Computed values

1. monoclinic Mn₄NiO₈ in C2/m, no. 12: r2SCAN+U Vzz(Ni) 2.39 ×10²¹ V/m², EFG asymmetry parameter η at the Ni site 0.71, absolute value of eQV_zz/h at the nickel nucleus 9.34 MHz, highest-frequency Ni NQR line 5.05 MHz
2. tetragonal AgNi₃Y₂Si₄ in P-4m2, no. 115: r2SCAN meta-GGA nearest-neighbour bond length d(Ni–Si) 2.27 Å, nearest-neighbour bond length d(Ag–Si) 2.46 Å, nearest-neighbour bond length d(Y–Si) 3.03 Å